r2SCAN meta-GGA predicts that the (100) surface of NbMo2Al8 in C2/m (13.6 Å film) has a calculated band gap of 0.00 eV.